Formula & Space group & Theory & Volume [Å³/atom] \\
\hline
Ti5Re3 & P4/mmm & PBEsol & 15.3 \\
Na6O2S & P-31m & r²SCAN & 20.2 \\